Q: What does r2SCAN give for Bi2InNbO7 (Imma, no. 74)?
A: The D_calc is 8.09 g/cm³, the energy relative to the most stable decomposition products is 58 meV atom⁻¹ and the cohesive energy of the solid is 4.94 eV atom⁻¹.

Q: What does r2SCAN give for WAg8Ge7Si8P24 (Cm, no. 8)?
A: The D_calc is 4.34 g/cm³, the energy relative to the most stable decomposition products is 67 meV atom⁻¹, the cohesive energy of the solid is 3.74 eV atom⁻¹ and the N(EF) is 0.11 per eV per atom.

Task: estimate the BEEF-vdW result for Sc2Ni2Sn (P4/mbm, no. 127).
Answer: D_calc 6.25 g/cm³, energy relative to the most stable decomposition products -26 meV atom⁻¹ and N(EF) 0.75 per eV per atom

Q: What does r2SCAN give for barium metaniobate (Pmma, no. 51)?
A: The D_calc is 5.48 g/cm³, the energy relative to the most stable decomposition products is 36 meV atom⁻¹ and the cohesive energy of the solid is 6.63 eV atom⁻¹.
When BaNb2O6 (orthorhombic) is measured, the density is 5.44 g/cm³ (298 K).

Task: estimate the r2SCAN result for Zn8CrTa7O28 (P1).
Answer: D_calc 7.03 g/cm³, energy relative to the most stable decomposition products 25 meV atom⁻¹ and cohesive energy of the solid 5.89 eV atom⁻¹

Q: What does r2SCAN give for SrGeSe2 (P21/c, no. 14)?
A: The D_calc is 4.63 g/cm³, the energy relative to the most stable decomposition products is 44 meV atom⁻¹ and the cohesive energy of the solid is 3.96 eV atom⁻¹.

Q: What does r2SCAN+rVV10 give for LaNi2In2 (C2/m, no. 12)?
A: The D_calc is 7.98 g/cm³, the energy relative to the most stable decomposition products is 2 meV atom⁻¹, the cohesive energy of the solid is 4.32 eV atom⁻¹ and the N(EF) is 0.56 per eV per atom.

Task: estimate the r2SCAN result for Rb2GeTe5 (I4/mcm).
Answer: D_calc 4.92 g/cm³, energy relative to the most stable decomposition products 14 meV atom⁻¹ and cohesive energy of the solid 2.68 eV atom⁻¹

Task: estimate the r2SCAN result for MgCd2ZnSe4 (I-4, no. 82).
Answer: D_calc 4.93 g/cm³, energy relative to the most stable decomposition products 8 meV atom⁻¹ and cohesive energy of the solid 2.88 eV atom⁻¹

Task: estimate the r2SCAN result for ZnNi2O4 (I41/a, no. 88).
Answer: D_calc 5.99 g/cm³, energy relative to the most stable decomposition products -36 meV atom⁻¹ and cohesive energy of the solid 4.44 eV atom⁻¹

Q: What does r2SCAN+rVV10 give for AgPbSbTe3 (P3m1, no. 156)?
A: The D_calc is 7.53 g/cm³, the energy relative to the most stable decomposition products is 30 meV atom⁻¹ and the cohesive energy of the solid is 2.95 eV atom⁻¹.

Q: What does r2SCAN give for Mg13Ag3 (P-6m2)?
A: The D_calc is 3.27 g/cm³, the energy relative to the most stable decomposition products is 28 meV atom⁻¹, the cohesive energy of the solid is 2.01 eV atom⁻¹ and the N(EF) is 0.28 per eV per atom.

Task: estimate the r2SCAN result for Ca3MgTe4 (Cmmm, no. 65).
Answer: D_calc 4.39 g/cm³, energy relative to the most stable decomposition products 39 meV atom⁻¹ and cohesive energy of the solid 3.80 eV atom⁻¹

Q: What does r2SCAN give for Ca4Zr4SnGe7O28 (P1, no. 1)?
A: The D_calc is 4.43 g/cm³, the energy relative to the most stable decomposition products is 28 meV atom⁻¹ and the cohesive energy of the solid is 5.86 eV atom⁻¹.

Q: What does r2SCAN give for CsMo3Se3 (P63/m)?
A: The D_calc is 5.91 g/cm³, the energy relative to the most stable decomposition products is -64 meV atom⁻¹ and the cohesive energy of the solid is 4.47 eV atom⁻¹.
In the lab, CsMo3Se3 (P63/m) shows a density of 6.15 g/cm³ (X-ray density).

Q: What does r2SCAN give for SnBi (Fm-3m, no. 225)?
A: The D_calc is 8.66 g/cm³, the cohesive energy of the solid is 2.67 eV atom⁻¹ and the N(EF) is 0.46 per eV per atom.

Task: estimate the r2SCAN result for PrTcAl (Imma, no. 74).
Answer: D_calc 7.33 g/cm³, energy relative to the most stable decomposition products 81 meV atom⁻¹ and N(EF) 0.61 per eV per atom

Q: What does r2SCAN give for Ti24SiC9PN6S (Cm, no. 8) (spin polarization neglected)?
A: The D_calc is 4.66 g/cm³, the cohesive energy of the solid is 6.40 eV atom⁻¹ and the N(EF) is 0.348 per eV per atom.

Q: What does r2SCAN give for Sc2VAl3 (R-3m)?
A: The D_calc is 3.38 g/cm³, the energy relative to the most stable decomposition products is -19 meV atom⁻¹, the cohesive energy of the solid is 4.39 eV atom⁻¹ and the N(EF) is 0.52 per eV per atom.

Task: estimate the r2SCAN result for Pb7CuSn24Te32 (R3m, no. 160).
Answer: D_calc 6.58 g/cm³, energy relative to the most stable decomposition products 11 meV atom⁻¹, cohesive energy of the solid 3.03 eV atom⁻¹ and N(EF) 0.14 per eV per atom

Q: What does r2SCAN give for Ag2HgGeTeSe3 (Cm, no. 8)?
A: The D_calc is 6.36 g/cm³, the energy relative to the most stable decomposition products is 25 meV atom⁻¹, the cohesive energy of the solid is 2.70 eV atom⁻¹ and the N(EF) is 0.01 per eV per atom.

Q: What does r2SCAN give for WSiO5 (Cc)?
A: The D_calc is 5.46 g/cm³, the energy relative to the most stable decomposition products is 46 meV atom⁻¹ and the cohesive energy of the solid is 6.40 eV atom⁻¹.

Q: What does rev-vdW-DF2 give for YInTe3 (Cmc21, no. 36)?
A: The D_calc is 5.43 g/cm³ and the energy relative to the most stable decomposition products is 30 meV atom⁻¹.

Task: estimate the r2SCAN result for rubidium metaborate (R-3c, no. 167).
Answer: D_calc 3.30 g/cm³, energy relative to the most stable decomposition products -51 meV atom⁻¹ and cohesive energy of the solid 5.60 eV atom⁻¹

Task: estimate the r2SCAN+rVV10 result for BaLaCuTe3 (Pnma, no. 62).
Answer: D_calc 5.98 g/cm³, energy relative to the most stable decomposition products -3 meV atom⁻¹ and cohesive energy of the solid 4.52 eV atom⁻¹

Task: estimate the r2SCAN result for Hf2Co3Ni4 (Fmmm, no. 69).
Answer: D_calc 11.26 g/cm³, cohesive energy of the solid 5.40 eV atom⁻¹ and N(EF) 0.698 per eV per atom

Q: What does r2SCAN give for tau4-FeAl3Si2 (Pbcn, no. 60)?
A: The D_calc is 3.76 g/cm³, the energy relative to the most stable decomposition products is 16 meV atom⁻¹, the cohesive energy of the solid is 4.28 eV atom⁻¹ and the N(EF) is 0.29 per eV per atom.

Task: estimate the HSE06 result for TbTaO4 (P2/c).
Answer: D_calc 9.04 g/cm³ and energy relative to the most stable decomposition products -63 meV atom⁻¹

Q: What does r2SCAN give for Ce2ZrO6 (P-3m1, no. 164)?
A: The D_calc is 6.85 g/cm³, the energy relative to the most stable decomposition products is 46 meV atom⁻¹ and the cohesive energy of the solid is 7.09 eV atom⁻¹.

Q: What does r2SCAN give for Ba3CrO6 (Cmc21, no. 36)?
A: The D_calc is 4.61 g/cm³, the energy relative to the most stable decomposition products is 18 meV atom⁻¹ and the cohesive energy of the solid is 5.30 eV atom⁻¹.

Q: What does r2SCAN give for zircon-type yttrium arsenate (I41/amd, no. 141)?
A: The D_calc is 4.81 g/cm³, the energy relative to the most stable decomposition products is -191 meV atom⁻¹ and the cohesive energy of the solid is 5.68 eV atom⁻¹.
As measured, YAsO4 (I41/amd) has a density of 4.85 g/cm³ (chernovite (zircon type)).

Task: estimate the r2SCAN result for CsDyO2 (P63/mmc).
Answer: D_calc 7.38 g/cm³ and energy relative to the most stable decomposition products -36 meV atom⁻¹